Relaxed structures from a DFT study of interstitial C near the interface of SiO2 on 4H-SiC(1-100)

They can include metastable forms and reference structures, such as a clean host or a free molecule. Learned potentials proposed many of the starting structures, and made any amorphous part.

A periodic cell (C81H4O69Si112, charge -2), relaxed in HSE06:
266
Lattice="12.3112 0 0 0 10.0772 0 -0.1149 0.7693 25.09" pbc="T T T"
C 7.789 7.092 0.112
C 4.601 7.207 0.109
Si 7.623 5.182 0.191
Si 4.529 5.289 0.169
C 1.472 7.193 0.21
H 3.001 10.05 0.153
Si 1.471 5.302 0.313
Si 10.738 5.15 0.381
C 10.744 7.041 0.373
Si 6.21 7.788 0.943
C 6.073 4.585 1.034
Si 6.092 2.709 1.129
Si 3.022 2.799 1.121
C 9.143 4.55 1.143
Si 3.042 7.771 1.1
C 6.166 9.672 1.128
Si 9.174 2.704 1.246
Si 12.288 2.655 1.177
C 12.297 4.542 1.18
C 3.026 4.69 1.166
Si 9.206 7.76 1.2
Si 12.279 7.763 1.198
C 3.03 9.641 1.171
C 12.227 9.643 1.205
C 9.187 9.659 1.191
Si 4.583 0.229 1.989
C 1.525 2.094 2.033
C 4.544 2.112 1.974
Si 1.498 0.198 2.05
Si 7.65 0.189 2.099
Si 10.715 0.19 2.114
C 7.621 2.091 2.07
C 10.736 2.086 2.083
C 6.243 7.128 2.655
Si 9.167 5.226 2.934
Si 3.054 5.256 2.948
Si 6.086 5.253 2.893
C -0.014 7.106 2.949
C 3.046 7.149 2.864
C 9.211 7.117 2.95
Si 12.283 5.207 2.962
Si 4.692 7.796 3.538
C 4.581 9.669 3.748
Si 1.515 2.714 3.825
Si 4.557 2.709 3.788
Si 7.631 2.717 3.837
Si 10.733 2.71 3.849
C 1.508 4.606 3.84
C 4.559 4.573 3.79
C 7.631 4.608 3.805
C 10.723 4.597 3.822
Si 1.536 7.747 3.834
Si 7.628 7.717 3.843
Si 10.749 7.73 3.845
C 1.492 9.634 3.821
C 7.659 9.615 3.848
C 10.732 9.623 3.864
Si 3.042 0.17 4.694
Si 6.107 0.159 4.702
Si 9.189 0.176 4.741
Si 12.277 0.185 4.731
C 3.036 2.064 4.695
C 6.098 2.068 4.683
C 9.189 2.08 4.718
C 12.277 2.086 4.715
C 5.219 7.004 4.979
Si 1.524 5.224 5.628
Si 7.651 5.249 5.595
Si 10.738 5.228 5.608
Si 4.654 5.292 5.603
C 1.497 7.126 5.62
C 7.781 7.116 5.638
C 10.775 7.116 5.618
C 4.448 6.999 6.284
Si 3.032 2.701 6.467
Si 6.121 2.7 6.454
Si 9.201 2.706 6.495
Si 12.272 2.716 6.491
C 3.041 4.561 6.484
C 6.152 4.563 6.48
C 9.211 4.588 6.487
C 12.268 4.601 6.502
Si -0.029 7.742 6.508
Si 6.146 7.704 6.462
Si 9.256 7.74 6.512
C 6.121 9.613 6.472
C 9.22 9.632 6.514
C 12.271 9.633 6.507
C 3.009 9.654 6.492
Si 2.939 7.774 6.642
C 4.581 2.063 7.319
Si 4.585 10.235 7.341
C 1.479 2.08 7.369
C 7.661 2.061 7.352
C 10.747 2.09 7.402
Si 7.659 10.243 7.363
Si 1.487 10.279 7.385
Si 10.746 10.271 7.401
Si 6.13 5.248 8.219
Si 3.057 5.24 8.252
Si 9.212 5.228 8.261
Si 12.266 5.228 8.285
C -0.039 7.122 8.309
C 6.23 7.118 8.319
C 9.24 7.12 8.296
C 2.983 7.124 8.41
Si 1.483 2.705 9.124
Si 4.592 2.711 9.056
Si 7.664 2.707 9.108
C 7.664 4.589 9.1
Si 4.641 7.717 9.114
C 4.597 9.608 9.117
Si 10.751 2.718 9.185
C 1.489 4.588 9.156
C 4.61 4.601 9.156
C 10.731 4.606 9.219
Si 1.478 7.748 9.228
Si 7.71 7.745 9.187
Si 10.738 7.749 9.199
C 1.486 9.637 9.176
C 7.692 9.633 9.154
C 10.758 9.64 9.188
C 3.053 2.046 9.903
C 6.107 2.068 9.946
C 9.197 2.08 10.021
Si 3.063 10.223 9.995
Si 6.129 10.259 9.976
Si 9.217 10.277 10.045
C -0.018 2.102 10.116
Si -0.028 10.279 10.092
Si 7.658 5.237 10.832
Si 1.48 5.239 10.913
C 4.674 7.118 10.937
Si 4.651 5.228 10.955
Si 10.718 5.259 11.017
C 1.495 7.128 10.999
C 7.709 7.134 10.978
C 10.718 7.154 11.017
Si 3.037 2.703 11.588
Si 6.071 2.679 11.686
C 3.037 4.59 11.736
Si 9.209 2.69 11.781
C 6.211 4.55 11.844
C 9.123 4.567 11.784
Si 3.119 7.694 11.774
Si -0.041 7.764 11.848
Si 6.183 7.802 11.827
C 3.077 9.57 11.79
C 6.143 9.68 11.755
C 9.226 9.7 11.847
Si -0.014 2.757 11.918
C -0.046 4.649 11.932
Si 9.185 7.82 11.895
C -0.022 9.631 11.901
C 1.618 2.057 12.644
C 4.518 2.097 12.573
C 7.602 2.126 12.625
Si 4.596 10.284 12.631
C 10.734 2.096 12.714
Si 1.575 10.23 12.675
Si 7.648 10.338 12.659
Si 10.761 10.306 12.79
O 8.7 4.946 13.14
O 3.295 6.926 13.237
Si 2.99 5.338 13.43
O 12.201 7.104 13.354
Si 7.155 4.447 13.49
O 6.391 7.518 13.47
O 8.99 7.587 13.538
Si 0.082 5.505 13.607
H 10.662 2.492 13.735
O 2.125 2.527 13.929
O 7.315 2.839 13.865
H 4.633 9.845 14.042
Si 3.765 2.783 14.095
O 1.566 5.258 14.183
O 1.734 9.738 14.22
O 7.609 9.745 14.185
O 3.995 4.406 14.319
Si 7.66 8.119 14.329
O 10.826 9.86 14.379
O 6.644 5.116 14.841
O 11.399 5.071 14.809
O 4.199 2.092 15.469
O 2.799 7.758 15.739
Si 1.772 9.019 15.652
O 7.655 7.844 15.929
Si 11.193 9.424 15.891
O 0.25 8.548 15.968
Si 11.345 4.676 16.365
Si 6.116 5.168 16.353
O 5.089 6.421 16.441
O 11.027 3.092 16.455
O 9.972 8.673 16.608
O 2.301 10.105 16.749
O 11.506 0.615 16.829
Si 4.004 7.54 16.808
Si 4.207 2.847 16.893
O 5.489 3.8 16.949
O 2.96 3.854 17.095
O 0.453 4.92 17.147
O 10.136 5.444 17.093
O 4.646 9.037 17.066
O 7.429 5.273 17.242
Si 8.518 8.357 17.231
Si 11.703 2.039 17.474
O 0.944 2.419 17.71
Si 3.618 10.158 17.699
Si 1.541 3.92 17.837
O 4.204 1.579 17.909
Si 8.8 5.533 17.999
O 7.801 9.642 17.969
O 3.283 7.121 18.201
O 8.682 7.141 18.328
O 11.045 2.181 18.933
O 8.882 4.365 19.137
O 3.237 9.608 19.176
O 1.823 4.323 19.371
Si 3.388 8.029 19.539
Si 8.044 10.212 19.502
O 9.619 9.817 19.621
O 7.899 1.794 19.775
O 4.876 7.78 20.099
Si 8.558 3.26 20.312
O 11.773 8.212 20.27
Si 11.288 2.193 20.533
O 2.147 7.625 20.46
O 7.047 9.326 20.475
Si 10.729 9.393 20.715
Si 1.219 4.368 20.87
O 11.566 0.675 21.024
O 0.189 3.132 21.016
O 0.422 5.781 21.013
Si 0.659 7.385 21.034
O 9.904 2.806 21.092
Si 6.134 8.081 21.068
O 6.956 6.694 21.251
O 7.779 4.194 21.416
O 2.436 4.169 21.941
O 9.776 8.933 21.913
Si 7.827 5.655 22.164
O 9.285 6.404 22.302
O 0.629 7.947 22.527
O 5.459 8.372 22.491
Si 9.446 7.861 23.043
O 2.917 9.02 23.1
Si 2.732 4.527 23.501
Si 1.391 8.819 23.642
Si 4.455 8.958 23.599
O 4.084 5.428 23.741
O 7.355 5.469 23.704
O 0.741 10.324 23.684
O 4.978 10.514 23.709
O 8.059 8.213 23.832
O 7.652 0.91 23.858
O 10.48 0.873 23.903
O 1.441 5.438 23.893
H 10.668 5.507 24.057
O 10.69 8.096 24.05
Si 6.173 1.143 24.549
Si 11.965 1.045 24.589
Si 9.062 1.214 24.627
O 2.836 3.274 24.557
O 5.966 2.749 24.727
O -0.112 2.661 24.781
O 9.079 2.834 24.83

A periodic cell (C81H4O69Si112, charge -1, net moment 1 μB), relaxed in HSE06:
266
Lattice="12.3112 0 0 0 10.0772 0 -0.1149 0.7693 25.09" pbc="T T T"
Si 4.483 5.305 0.138
C 4.567 7.219 0.119
Si 7.601 5.186 0.18
C 7.739 7.093 0.182
C 1.46 7.2 0.228
H 3.005 10.053 0.175
Si 1.439 5.308 0.317
Si 10.719 5.163 0.37
C 10.718 7.054 0.37
C 6.02 4.596 0.987
Si 6.127 7.798 1.015
Si 6.067 2.715 1.119
Si 2.998 2.803 1.125
C 9.126 4.566 1.138
Si 3.027 7.781 1.121
C 6.142 9.681 1.142
Si 9.165 2.721 1.235
Si 12.266 2.661 1.178
C 12.268 4.549 1.188
C 3.001 4.698 1.167
Si 9.189 7.774 1.202
Si 12.256 7.774 1.19
C 3.017 9.649 1.196
C 9.171 9.672 1.181
C 12.211 9.653 1.205
Si 4.57 0.222 2.018
C 1.506 2.102 2.038
C 4.527 2.123 1.994
C 7.605 2.117 2.047
Si 1.476 0.208 2.053
Si 7.641 0.232 2.071
Si 10.698 0.198 2.114
C 10.717 2.094 2.086
Si 6.038 5.24 2.785
C 6.094 7.142 2.783
Si 9.137 5.24 2.94
Si 3.005 5.269 2.935
C 12.263 7.11 2.938
C 3.021 7.155 2.901
Si 12.248 5.21 2.965
C 9.172 7.135 2.955
C 7.537 4.603 3.68
Si 7.591 7.821 3.736
Si 1.491 2.717 3.826
Si 4.547 2.732 3.79
Si 7.622 2.724 3.821
C 1.488 4.608 3.842
C 4.544 4.625 3.779
C 10.693 4.593 3.844
Si 1.489 7.755 3.827
Si 4.573 7.768 3.765
C 1.482 9.644 3.826
C 4.575 9.658 3.795
C 7.643 9.687 3.808
Si 10.716 2.709 3.857
Si 10.73 7.738 3.855
C 10.718 9.627 3.861
Si 3.031 0.196 4.701
Si 6.105 0.212 4.699
Si 12.261 0.184 4.735
C 3.029 2.093 4.699
C 6.085 2.101 4.676
C 9.174 2.09 4.726
C 12.267 2.084 4.721
Si 9.18 0.162 4.761
Si 7.32 5.401 5.34
C 7.443 7.277 5.441
Si 1.525 5.229 5.624
Si 4.528 5.242 5.572
Si 10.837 5.223 5.629
C 1.509 7.122 5.606
C 4.54 7.139 5.554
C 10.812 7.108 5.599
C 8.818 5.448 6.196
Si 6.126 2.715 6.444
C 6.042 4.598 6.428
Si 9.121 7.384 6.44
Si 6.055 7.819 6.443
Si 9.265 2.618 6.538
Si -0.023 2.689 6.506
Si 3.041 2.712 6.475
C 0.046 4.576 6.522
C 3.046 4.597 6.496
Si -0.023 7.744 6.508
Si 3.037 7.752 6.476
C -0.02 9.619 6.504
C 3.04 9.642 6.48
C 9.198 9.553 6.499
C 6.098 9.684 6.48
C 9.583 4.405 6.765
C 4.589 2.096 7.325
C 7.663 2.071 7.347
C 10.797 2.006 7.434
C 1.514 2.07 7.37
Si 7.687 10.233 7.351
Si 10.736 10.193 7.394
Si 1.505 10.26 7.381
Si 4.579 10.287 7.355
Si 6.166 5.24 8.192
C 6.166 7.131 8.21
Si -0.011 5.211 8.309
Si 3.081 5.222 8.281
C -0.014 7.107 8.3
C 3.079 7.117 8.264
C 9.259 7.085 8.336
Si 9.336 5.199 8.405
Si 1.512 2.689 9.136
Si 4.617 2.712 9.073
Si 7.686 2.7 9.107
C 7.693 4.585 9.086
Si 4.646 7.73 9.125
Si 7.71 7.735 9.137
C 4.61 9.615 9.115
C 7.698 9.621 9.138
Si 10.793 2.684 9.209
C 1.532 4.579 9.17
C 4.649 4.6 9.154
Si 1.534 7.733 9.156
Si 10.758 7.736 9.208
C 1.521 9.619 9.161
C 10.78 9.614 9.194
C 10.827 4.573 9.34
C 3.081 2.042 9.913
C 6.131 2.063 9.948
C 9.216 2.067 10.022
Si 3.081 10.221 10.005
Si 6.15 10.257 9.977
Si 9.235 10.259 10.037
C 0.025 2.078 10.132
Si -0.001 10.256 10.088
Si 7.679 5.226 10.836
Si 1.517 5.226 10.931
C 1.547 7.116 10.938
C 4.692 7.109 10.916
C 7.7 7.125 10.935
Si 4.681 5.216 10.963
C 10.75 7.135 11.031
Si 10.777 5.242 11.089
Si 3.065 2.692 11.606
Si 6.095 2.667 11.694
C 3.073 4.58 11.746
C 6.161 9.672 11.748
Si 9.233 2.679 11.787
C 6.234 4.54 11.844
C 9.149 4.56 11.801
Si 3.141 7.687 11.766
Si 0.005 7.753 11.826
Si 6.199 7.799 11.818
C 3.099 9.56 11.791
C 9.242 9.686 11.834
Si 0.023 2.742 11.939
Si 9.197 7.808 11.87
C 0.008 9.616 11.892
C 0.013 4.638 11.984
C 4.546 2.083 12.582
C 7.626 2.115 12.628
Si 4.619 10.271 12.637
C 1.65 2.043 12.658
C 10.761 2.078 12.714
Si 1.597 10.217 12.682
Si 7.67 10.326 12.655
Si 10.783 10.283 12.781
O 8.707 4.928 13.152
O 3.325 6.916 13.222
O -0.002 7.102 13.334
Si 3.034 5.327 13.446
Si 7.166 4.433 13.506
O 6.396 7.504 13.454
O 8.983 7.561 13.506
Si 0.149 5.508 13.643
H 10.683 2.463 13.739
O 2.159 2.516 13.939
O 7.324 2.822 13.868
H 4.657 9.824 14.044
Si 3.799 2.768 14.112
O 1.627 5.251 14.229
O 1.747 9.722 14.22
O 7.623 9.726 14.175
O 4.044 4.39 14.321
Si 7.668 8.1 14.318
O 10.834 9.826 14.362
O 6.642 5.106 14.845
O 11.434 5.114 14.828
O 4.226 2.081 15.487
O 2.805 7.751 15.74
Si 1.775 9.01 15.659
O 7.665 7.831 15.916
Si 11.196 9.421 15.887
O 0.251 8.543 15.972
Si 11.359 4.696 16.38
Si 6.116 5.161 16.363
O 11.034 3.112 16.453
O 5.085 6.412 16.454
O 9.968 8.688 16.61
O 2.304 10.105 16.745
O 11.513 0.632 16.79
Si 3.997 7.529 16.824
Si 4.216 2.836 16.914
O 5.495 3.795 16.968
O 2.964 3.839 17.107
O 10.147 5.46 17.107
O 4.639 9.023 17.093
O 0.466 4.93 17.161
O 7.439 5.274 17.233
Si 8.511 8.362 17.226
Si 11.697 2.044 17.468
O 0.933 2.423 17.728
Si 3.609 10.151 17.712
Si 1.544 3.919 17.848
O 4.205 1.567 17.927
Si 8.802 5.542 18
O 7.778 9.645 17.953
O 3.255 7.111 18.207
O 8.673 7.149 18.326
O 11.018 2.153 18.92
O 8.871 4.374 19.14
O 3.199 9.603 19.181
O 1.818 4.329 19.382
Si 3.331 8.023 19.544
Si 8 10.216 19.489
O 9.57 9.811 19.629
O 7.864 1.801 19.767
O 4.809 7.771 20.131
Si 8.533 3.263 20.304
O 11.688 8.189 20.332
O 2.073 7.632 20.449
Si 11.255 2.179 20.521
O 6.989 9.331 20.453
Si 10.66 9.394 20.742
Si 1.184 4.358 20.866
O 11.519 0.665 21.035
O 0.161 3.115 20.998
O 0.382 5.765 21.03
O 9.876 2.801 21.083
Si 0.602 7.372 21.055
Si 6.089 8.085 21.061
O 6.917 6.7 21.243
O 7.762 4.204 21.415
O 2.392 4.152 21.95
O 9.677 8.982 21.943
Si 7.789 5.667 22.155
O 9.228 6.444 22.331
O 5.448 8.377 22.504
O 0.608 7.923 22.557
Si 9.365 7.901 23.069
O 2.897 9.016 23.102
Si 2.689 4.524 23.497
Si 1.374 8.817 23.645
Si 4.435 8.964 23.596
O 4.029 5.45 23.722
O 7.313 5.483 23.701
O 0.727 10.323 23.69
O 4.949 10.521 23.718
O 7.628 0.926 23.865
O 10.469 0.889 23.9
O 1.399 5.427 23.909
O 7.987 8.246 23.895
H 10.664 5.522 24.047
O 10.631 8.127 24.053
Si 6.147 1.143 24.548
Si 11.952 1.054 24.585
Si 9.049 1.23 24.615
O 2.824 3.282 24.566
O 5.928 2.748 24.73
O 12.19 2.669 24.785
O 9.068 2.85 24.822
